Simulation summary

We ran GGA-PBE on the Sb2BiBrI2(100) surface (P2_1) (8.7 Å film) and found that its mean NN distance is 2.844 Å, its separation of the film's two opposite outermost atomic planes is 10.51 Å and its minimum nearest-neighbour distance is 2.652 Å. When the ordered MoAs0.5P0.5(100) surface (Pmn2_1) (6.6 Å film) is calculated with GGA-PBE, the mean NN distance is 2.408 Å, the separation of the film's two opposite outermost atomic planes is 5.177 Å and the minimum nearest-neighbour distance is 2.317 Å. We ran GGA-PBEsol on the Th2S3-type Ti2O3(001) surface (Pnma) (8.1 Å film) and found that its mean NN distance is 1.955 Å, its separation of the film's two opposite outermost atomic planes is 7.234 Å and its minimum nearest-neighbour distance is 1.830 Å. When the (001) surface of rock-salt HfN (Fm-3m) (4.5 Å film) is calculated with GGA-PBE, the mean NN distance is 2.237 Å, the separation of the film's two opposite outermost atomic planes is 2.353 Å and the minimum nearest-neighbour distance is 2.237 Å. When the (11-20) surface of delafossite PdCoO2 (R-3m) (7.2 Å film) is calculated with GGA-PBE, the mean NN distance is 1.902 Å, the separation of the film's two opposite outermost atomic planes is 5.684 Å and the minimum nearest-neighbour distance is 1.849 Å. When the TiN(110) surface (7.4 Å film) is calculated with GGA-PBEsol, the mean NN distance is 2.011 Å, the separation of the film's two opposite outermost atomic planes is 5.878 Å and the minimum nearest-neighbour distance is 1.966 Å. We ran r²SCAN on the Mg2Ge3O8(100) surface (C2/m) (9.7 Å film) and found that its mean NN distance is 1.883 Å, its separation of the film's two opposite outermost atomic planes is 7.889 Å and its minimum nearest-neighbour distance is 1.854 Å. When the PdNi3(110) surface (Pmmm) (4.1 Å film) is calculated with GGA-PBEsol, the mean NN distance is 2.429 Å, the separation of the film's two opposite outermost atomic planes is 2.249 Å and the minimum nearest-neighbour distance is 2.389 Å.